First-principles data

r²SCAN gives the point defect V$_{Hf}$ (q = 0) in Hf$_2$Cr$_3$Mn [#166] (24-atom supercell, referenced to the pure elements) a ΔE$_f$ of 5.2 eV.